Cd₂SeTe [P3m1, #156]
functional: Stillinger-Weber (force field)
elastic constant C44: 22.52 GPa
Poisson's ratio (Hill average): 0.281
longitudinal speed of sound in a polycrystal: 3.701 km/s
transverse speed of sound in a polycrystal: 2.042 km/s
elastic Debye temperature: 216.3 K

InScN₂ [R3̄m, #166]
functional: PET-MAD-S 1.6+D3(BJ) (machine-learned potential)
elastic constant C44: 95.41 GPa

In₃P₂Sb [P3m1, #156]
functional: PBE
remark: doubtful
elastic constant C44: 21.58 GPa
Poisson's ratio (Hill average): 0.310
Vickers hardness (empirical estimate): 3.199 GPa
longitudinal speed of sound in a polycrystal: 3.948 km/s
transverse speed of sound in a polycrystal: 2.072 km/s
elastic Debye temperature: 223.0 K

hexagonal diamond elemental tin [P6₃/mmc, #194]
functional: GFN1-xTB (tight binding)
elastic constant C44: 17.67 GPa
Poisson's ratio (Hill average): 0.338
Vickers hardness (empirical estimate): 3.165 GPa
longitudinal speed of sound in a polycrystal: 3.876 km/s
transverse speed of sound in a polycrystal: 1.916 km/s
elastic Debye temperature: 196.7 K
lab value: Sn (I41/amd): longitudinal speed of sound = 3320 m/s, or 3.32 km/s (298 K, rolled), transverse speed of sound = 1.67 km/s (298 K); Sn (body-centred tetragonal, I41/amd): Knoop hardness = 7 kgf/mm²; Sn (tetragonal, I41/amd): Poisson's ratio = 0.33 (298 K), Debye temperature = 195 K (approximate)

B2 HgLa
functional: PBEsol
elastic constant C44: 26.87 GPa
Poisson's ratio (Hill average): 0.367
longitudinal speed of sound in a polycrystal: 2.840 km/s
transverse speed of sound in a polycrystal: 1.300 km/s
elastic Debye temperature: 142.9 K

InLiCs₂I₆ [P4/mmm, #123]
functional: MACE-MPA-0 (machine-learned potential)
elastic constant C44: 3.45 GPa

InYN₂ [P4/mmm, #123]
functional: RPBE
elastic constant C44: 102.5 GPa

Hf2NS [P4/mmm]
functional: PET-OMAD-S (machine-learned potential)
elastic constant C44: 51.38 GPa
Poisson's ratio (Hill average): 0.294
longitudinal speed of sound in a polycrystal: 5.088 km/s
transverse speed of sound in a polycrystal: 2.748 km/s
elastic Debye temperature: 378.3 K

HfSi₃C₂Ge₂ [R3m, #160]
functional: PET-OMat-S (machine-learned potential)
elastic constant C44: 13.66 GPa

MgCo2O3 [P3m1]
functional: CHGNet 0.3.0 (machine-learned potential)
remark: not the ground state
elastic constant C44: 18.99 GPa
Poisson's ratio (Hill average): 0.396
longitudinal speed of sound in a polycrystal: 5.413 km/s
transverse speed of sound in a polycrystal: 2.248 km/s
elastic Debye temperature: 328.3 K

Li3AgF4 [R-3m]
functional: SevenNet-l3i5+D3(BJ) (machine-learned potential)
elastic constant C44: 7.60 GPa

TaMoCo6 [P4/mmm]
functional: PET-OMat-S (machine-learned potential)
elastic constant C44: 160.1 GPa
Poisson's ratio (Hill average): 0.271
longitudinal speed of sound in a polycrystal: 5.909 km/s
transverse speed of sound in a polycrystal: 3.312 km/s
elastic Debye temperature: 482.7 K

Al₂CoRu [Fm3̄m, #225]
functional: PBEsol
elastic constant C44: 132.1 GPa
Drude plasma energy (mean over directions): 5.676 eV
resistivity times mean free path, ρλ (mean over directions): 9.806 10⁻¹⁶ Ω m²
Poisson's ratio (Hill average): 0.256
longitudinal speed of sound in a polycrystal: 7.110 km/s
transverse speed of sound in a polycrystal: 4.072 km/s

B2 RuTi [Pm-3m]
functional: LDA
elastic constant C44: 94.69 GPa
Poisson's ratio (Hill average): 0.294
longitudinal speed of sound in a polycrystal: 6.745 km/s
transverse speed of sound in a polycrystal: 3.645 km/s
elastic Debye temperature: 504.8 K

cadmium metastannate [R32, #155]
functional: MACE-MPA-0 (machine-learned potential)
elastic constant C44: 45.89 GPa
Poisson's ratio (Hill average): 0.346
longitudinal speed of sound in a polycrystal: 5.388 km/s
transverse speed of sound in a polycrystal: 2.611 km/s
elastic Debye temperature: 368.1 K
lab value: CdSnO3 (perovskite structure, Pnma): longitudinal speed of sound = 6.33 km/s (polycrystal), transverse speed of sound = 3.38 km/s (polycrystal)

AgSbI₄ [P3m1, #156]
functional: PBE+D3(BJ)
elastic constant C44: 0.82 GPa
Poisson's ratio (Hill average): 0.456